Simulation summary

Crystal  Symmetry  Method  Result
orthorhombic MnV2SbO8  #65  r²SCAN+U  effective density of states in the valence band at 300 K 6e+19 cm^-3; VB1–VB2 splitting in the spin channel of the VBM 0.57 eV; energy separation between the spin-up and spin-down valence-band maxima 1.07 eV
monoclinic K2Ca2PoO6  #12  r²SCAN shifted to the HSE06 gap  refractive index (589 nm, nearly ⊥ ab plane) 1.78; refractive index at 589 nm for light polarized at 3° to a 1.86; n_b(589 nm) 1.88
rhombohedral TlMnSe2  #166  DFT (r2SCAN)  total magnetic moment per atom 1.0 μ_B/atom
NaMnHfS4  Cm  DFT (r2SCAN)  avg. Bader charge (Na) 0.88 e; avg. Bader charge (Mn) 1.34 e; avg. Bader charge (Hf) 2.26 e; avg. Bader charge (S) -1.12 e
PtZn4  I4/m  DFT (r2SCAN)  per-atom electron population of the occupied Pt(5d) states 9.4; DOS-weighted average of E − E_F over occupied Pt 5d states -3.84 eV; per-atom electron population of the occupied Zn(3d) states 10; DOS-weighted average of E − E_F over occupied Zn 3d states -7.93 eV
tetragonal La5IrSe4  #139  r²SCAN+rVV10  bare intraband plasma frequency ħω_p 3.05 eV; unscreened plasma energy (minimum over polarisation directions) 1.98 eV; lowest bulk plasmon energy 11.34 eV; absorptance averaged over the solar spectrum in the opaque limit 58 %; visible light transmittance of a 10 nm film 62 %; energy width ΔE of the hyperbolic window 0.00 eV
orthorhombic Sr5Au2Ge2  #64  DFT (r2SCAN)  nearest-neighbour Ge–Ge distance 2.64 Å; first-neighbor distance r(Sr–Au) 3.23 Å; first-neighbor distance r(Sr–Ge) 3.30 Å
monoclinic YMg3Zn  #11  DFT (r2SCAN)  free-carrier plasma frequency 4.27 eV; rms Fermi velocity ⟨v_F²⟩^(1/2) 5.47 ×10⁵ m/s; ρ_0 × λ 15.9 ×10⁻¹⁶ Ω m²; minimum unscreened plasma frequency 3.03 eV; maximum plasma frequency 5.47 eV; ρλ along the most favorable axis 10.1 ×10⁻¹⁶ Ω m²
tetragonal La2Sc2Sn2O  #139  DFT (r2SCAN)  L* value 70; CIELAB a* (+ red, − green) 3; colour coordinate b* 2; chroma in the CIE L*a*b* colour space 4
CaHfGeO5  C2/c  r²SCAN shifted to the HSE06 gap  zero-frequency electronic refractive index 1.83; high-frequency dielectric constant 3.35; refractive index at 589 nm 1.85; Δn (long-wavelength limit) 0.049; 589 nm birefringence 0.054; Abbe's number 49
tetragonal V3PdAu  #107  DFT (r2SCAN)  nearest-neighbour V–V distance 2.57 Å; first-neighbor distance r(V–Pd) 2.62 Å; first-neighbor distance r(V–Au) 2.72 Å
PbHgBr2  R-3m  r²SCAN+rVV10  first-neighbor distance r(Pb–Br) 3.03 Å; first-neighbor distance r(Hg–Br) 3.76 Å
rhombohedral Ag6Sn  #166  DFT (r2SCAN)  nearest-neighbour Ag–Ag distance 2.79 Å; first-neighbor distance r(Ag–Sn) 2.88 Å
monoclinic CsNp2F8  #12  DFT (r2SCAN)  ΔE_f -3.9 eV/atom
α-MgH2  P42/mnm  r²SCAN with spin–orbit coupling  magnitude of the valence-band spin splitting 0.00 meV; α (VB spin splitting) 0.00 eV Å; CB spin splitting 0.00 meV; spin-splitting coefficient α_CB 0.00 eV Å
monoclinic Rb2Sc2ZrTe6  #12  r²SCAN shifted to the HSE06 gap with spin–orbit coupling  refractive index n for 589 nm light polarised normal to (001) 2.94; n_b(589 nm) 3.47; a-axis refractive index at 589 nm 3.50
orthorhombic CeBeH5  #44  DFT (r2SCAN)  small-sphere absorption in water over the 400–700 nm range 6.2 μm²/μm³; small-sphere absorption in water over the 700–1350 nm range 4.3 μm²/μm³
orthorhombic TaNb  #65  DFT (r2SCAN)  L* value 73; CIELAB a* (+ red, − green) 4; colour coordinate b* -4; chroma in the CIE L*a*b* colour space 6
tetragonal LaAuZn2Ge  #107  DFT (r2SCAN)  free-carrier plasma frequency 4.70 eV; rms Fermi velocity ⟨v_F²⟩^(1/2) 6.49 ×10⁵ m/s; ρ_0 × λ 15.3 ×10⁻¹⁶ Ω m²; minimum unscreened plasma frequency 4.46 eV; maximum plasma frequency 4.82 eV; ρλ along the most favorable axis 14.1 ×10⁻¹⁶ Ω m²
MnV2(PO4)3  C2/c  hybrid DFT (HSE06)  largest unsigned sphere-projected magnetic moment among manganese sites 4.35 Bohr magnetons; largest unsigned sphere-projected magnetic moment among vanadium sites 1.18 Bohr magnetons
monoclinic Pd2Pt3Al2  #12  DFT (r2SCAN)  single-crystal elastic constant C44 60.3 GPa; single-crystal elastic constant C55 14.7 GPa; single-crystal elastic constant C66 83.4 GPa; single-crystal elastic constant C15 6.2 GPa; single-crystal elastic constant C25 21.0 GPa; single-crystal elastic constant C35 45.1 GPa
rhombohedral Sr4TeS3  #166  r²SCAN+rVV10  energy separation between the two highest valence bands 0.00 eV
orthorhombic In3Ga13  #25  DFT (r2SCAN)  In 5s PDOS at E_F (states/eV/In atom) 0.11; In 5p PDOS at E_F (states/eV/In atom) 0.23; Ga 4s PDOS at E_F (states/eV/Ga atom) 0.091; Ga 4p PDOS at E_F (states/eV/Ga atom) 0.28
cubic MoFe4Cu  #216  DFT (r2SCAN)  interband contribution to ε_2 at 0.5 eV 87; interband contribution to ε_2 at 0.75 eV 80; interband contribution to ε_2 at 1 eV 56; interband contribution to ε_2 at 1.25 eV 40; interband contribution to ε_2 at 1.5 eV 34; interband contribution to ε_2 at 2 eV 27